Q: What does B2GP-PLYP-D3(BJ)//ωB97X-D3(BJ) give for the gas-phase dissociative electron attachment e⁻ + AcOEt → CH3CHOC(O)CH3 + H⁻ (parent molecule: ethyl acetate) (remark: not checked against measurements)?
A: The thermodynamic threshold (T = 0 K) is 3.53 eV.

Task: estimate the r²SCAN on HSE06 geometries result for interstitial C in 4H-SiC (P63mc) (4H polytype, charge 0, spin 1, about Cs symmetry, nucleus: Si with 4 C at 1.78 to 1.88 Å, 2.56 Å from the atom with the most spin) (remark: the isotropic part lacks core polarization).
Answer: ²⁹Si isotropic hyperfine coupling constant -48.1 MHz and A_dip(²⁹Si) (A∥ = A_iso + 2A_dip) -3.31 MHz

Q: What does r²SCAN on HSE06 geometries give for Cr on Si's site in β-Si3N4 (P63/m) (charge -2, spin 2, about Cs symmetry, nucleus: N with 2 Si at 1.65 to 1.66 Å and 1 Cr at 1.94 Å, 1.94 Å from the atom with the most spin)?
A: The net spin within the atom's Voronoi cell is 0.039 electrons.

Q: What does r²SCAN ΔSCF give for a Zn atom (neighbours O at 1.92, 1.96 and 2.15 Å; H at 1.61 Å; nearest metal Zn at 2.83 Å; 1.61 Å from the defect) at interstitial H (charge -1; as H on metal; nearest metals Zn at 1.6 Å, Zn at 1.7 Å, Zn at 2.9 Å, Zn at 3.1 Å and In at 3.3 Å) in low-density amorphous InGaZnO4 (5.53 g/cm³) (remark: not checked against measurements; a learned potential made the glass; usually not the lowest form at this charge; without the cell's charged background, about 0.2 eV higher per unit of positive charge)?
A: The Zn 2p XPS binding energy shift vs. the mean over Zn atoms in the defect-free film is -0.36 eV.

Task: estimate the r²SCAN on HSE06 geometries result for a copper atom occupying a gallium lattice site in monoclinic Ga2O3 (charge -1, spin 1/2, on the Ga site with 6 O at a mean 2.00 Å, about C1 symmetry, nucleus: O with 3 Ga at 1.85 to 2.07 Å and 1 Cu at 1.99 Å, 1.99 Å from the atom with the most spin).
Answer: ¹⁷O quadrupole coupling constant -2.32 MHz and net spin within the atom's Voronoi cell 0.084 electrons

Q: What does RPBE on r²SCAN geometries give for vacancy-mediated migration of silicon in hexagonal titanium boride (TiB2) (#191) (on Ti's site, paired with a vacancy of Ti) (remark: not checked against measurements; may not be converged with the cell's size)?
A: The binding energy of the solute–vacancy pair (positive values mean binding) is 0.68 eV.

Q: What does PBE0-D3(BJ)//ωB97X-D3(BJ) (ωB97X-V for some structures) give for the gas-phase oxidative addition MoCp(CO)(NO) + HI → MoHCpI(CO)(NO) (remark: the same calculation in ωB97M-V missed its lab check on transition metals' reaction enthalpies)?
A: The 298 K reaction enthalpy is -195.9 kJ/mol.

Task: estimate the ωB97M-V//ωB97X-D3(BJ) result for SeH(NCO)⁻(g) → Se(NCO)⁻(g) + H(g) (remark: not checked against measurements).
Answer: D(0 K) 1.95 eV

Task: estimate the scalar-relativistic Hartree-Fock result for a pair of neutral C and Ru atoms in vacuum (lowest electronic state found, head-on collision, by centre-of-mass energy) (remark: not checked against measurements).
Answer: minimum approach distance at an energy of 1000 eV 0.4036 angstrom and minimum approach distance at an energy of 3000 eV 0.2602 angstrom

Task: estimate the transition-state theory on PBE0-D3(BJ) result for the gas-phase reaction AlCl2(OEt) → AlCl2(OH) + C2H4 (remark: not checked against measurements).
Answer: log10 k_uni (s⁻¹) in the high-pressure limit at 200 °C -15.4, log10 k_uni (s⁻¹) in the high-pressure limit at 300 °C -10.3 and log10 k_uni (s⁻¹) in the high-pressure limit at 400 °C -6.8

Q: What does r²SCAN+rVV10 give for HfO2:Mg (Pca2₁, 3.12% cation-site substitution, 1.56% of O sites vacant for charge balance) (clamped to the polar phase's (111) plane at -1% biaxial strain, in its own lowest orientation, one quasi-random Hf31MgO63 cell) (remark: not checked against measurements)?
A: The total energy difference with respect to the Pca2_1 ferroelectric film is 0.0 meV per formula unit.

Task: estimate the B3LYP-D4/C-PCM result for the second transition state of Si-O bond breaking during aqueous etching of SiO2 with HF (modeled by the Si(OH)F2-OSiH3 cluster) (3 further explicit waters, etchant at 1 mol/L, associative path; at this point: H transfer).
Answer: Si(central)–O(leaving) bond length 1.853 angstrom and imaginary frequency magnitude 422 cm^-1

Task: estimate the LAK + Boltzmann transport with a constant mean free path result for hexagonal Nb-Au compound NbAu2 (#191) (r2SCAN structure) (remark: the same calculation in r2SCAN missed its lab check; the lattice has imaginary phonons at 295 K in one or more functionals; so anisotropic that a polycrystal's value can lie far from the mean).
Answer: apparent carrier concentration from the magnitude of the mean Hall coefficient at 295 K 1.38 ×10²² cm⁻³ and Hall mobility at 295 K normalized to a 1 nm mean free path 2.59 cm²/Vs

Q: What does DD-PBE0 give for interstitial hydrogen in amorphous indium gallium zinc oxide (In:Ga:Zn = 1:2:1) (171-atom sample no. 1) (remark: a learned potential made the glass; the activation energy is too high, to judge by measurements)?
A: The macroscopic migration barrier, highest saddle on the easiest long-range path minus deepest-site energy, q = +1 is 1.35 eV.

Q: What does ωB97M-V//ωB97X-D3(BJ) give for the gas-phase dissociation Si(vinyl)3 → Si(vinyl)2 + C2H3 (remark: not checked against measurements)?
A: The D_0 is 2.85 eV.

Task: estimate the RPBE on rescaled r²SCAN geometries result for a free-standing [110] nanowire (d = 1.21 nm) of cubic titanium nitride (TiN) (#225) (36 atoms per repeat, as Ti18N18) (remark: this method missed its lab check on elements' work functions).
Answer: WF 3.91 eV

Q: What does r2SCAN meta-GGA give for an In atom (bonded to 6 O; 3.78 Å from the defect) at interstitial H (charge +1; as a hydroxyl; nearest metals Zn at 2.3 Å, In at 2.6 Å, In at 2.8 Å, Ga at 2.8 Å and Zn at 3.3 Å) in amorphous oxide with a metal composition of In:Ga:Zn = 1:1:2 (remark: such values missed their lab check, which had only other elements; a learned potential made the glass)?
A: The ¹¹⁵In NMR quadrupolar coupling parameter C_Q is 211 MHz and the asymmetry ηQ of the quadrupole coupling tensor is 0.67.

Q: What does rev-vdW-DF2 give for the band of the As-H stretch of AsH2 bonded to Si (one mode per cell) at the reacting site after the step AsH3(g) → AsH2* + H* (at two bonded surface atoms (bare Si and bare Si)) on otherwise hydrogen-covered silicon (110) face (1.3 nm² cell) (remark: the product may have lower forms)?
A: The average length of the stretching bonds is 1.530 angstrom.

Task: estimate the transition-state theory on r²SCAN-D4//PBE0-D3(BJ) result for the gas-phase reaction Ga(vinyl)3 → GaH(vinyl)2 + C2H2 (remark: not checked against measurements).
Answer: log10 k_uni (s⁻¹) in the high-pressure limit at 200 °C -9.4, log10 k_uni (s⁻¹) in the high-pressure limit at 300 °C -5.3 and log10 k_uni (s⁻¹) in the high-pressure limit at 400 °C -2.3

Q: What does HSE06 on r²SCAN geometries give for an O atom (bonded to 2 In, 1 Ga and 1 Zn; 3.41 Å from the defect) at an O vacancy (charge 0; the missing O was bonded to 1 In, 1 Ga and 2 Zn; nearest metals In at 1.5 Å, Ga at 1.8 Å, Zn at 1.8 Å, Zn at 2.8 Å and Ga at 3.7 Å) in amorphous oxide with a metal composition of In:Ga:Zn = 2:1:1 (remark: such values missed their lab check; a learned potential made the glass)?
A: The oxygen-17 quadrupolar coupling C_Q is -2.71 MHz.

Q: What does r²SCAN+rVV10//rev-vdW-DF2 give for cleavage of bromine from surface-bound SiBrI, with SiI and Br both staying adsorbed, on NbSi2(10-12) terminated by silicon (remark: not checked against measurements; a pose with a barely broken bond is lower)?
A: The reaction energy at infinite separation of the adsorbed species is -1.03 eV.

Task: estimate the optB88-vdW//rev-vdW-DF2 result for the surface step PH3(ads) → PH2(ads) + H(ads) on CsCl-structured RuSi(110) with mixed Ru/Si termination (remark: the same calculation in rev-vdW-DF2 missed its lab check; the saddle is mainly another motion than the bond's breaking).
Answer: energy barrier for the surface reaction from the adsorbed initial state 0.34 eV and energy of the activated complex relative to the reactant in the gas phase -1.07 eV

Task: estimate the r2SCAN meta-GGA result for interstitial tin in tetragonal titanium aluminum nitride (TiAlN2) (#141) (an ordered alloy) (remark: not checked against measurements; a lower, disordered structure isn't counted; it pushes an atom of Al off its site).
Answer: E_sol(Sn) vs. bulk Sn 14.62 eV

Q: What does G₀W₀@r²SCAN + r²SCAN relaxation energies give for interstitial copper in wurtzite BeO (remark: a lower state may be missing; less sure for a partly filled d or f shell; the carriers may be the host's own; the host's gap may be too narrow; not converged with the cell's size; not checked against measurements)?
A: The E(+1/+2) - E_VBM is 2.92 eV and the E(-1/+1) - E_VBM is 8.34 eV.